r²SCAN with spin–orbit coupling gives Ba₂YAlSe₅ [P1̄] a valence spin splitting of 0.00 meV, a valence spin splitting coefficient α of 0.00 eV Å, a conduction spin splitting of 0.00 meV and a conduction spin splitting coefficient α of 0.00 eV Å.